- near-interfacial O vacancy in the Al₂O₃/In₀.₅Ga₀.₅As(001) heterostructure (As-terminated substrate), 1.8 Å into the amorphous Al2O3 from interface 1, the upper As-terminated (001) face of In0.5Ga0.5As against Al2O3, at a site bonded to 4 Al: r2SCAN meta-GGA (remark: one site in one model; one charge is only metastable; the glass itself may hold the carrier; the same calculation in HSE06 missed its lab check) (0/-1) charge transition level above the VBM of In₀.₅Ga₀.₅As 0.98 eV, (0/-2) charge transition level above the VBM of In₀.₅Ga₀.₅As 0.88 eV, (-1/-2) charge transition level above the VBM of In₀.₅Ga₀.₅As 0.78 eV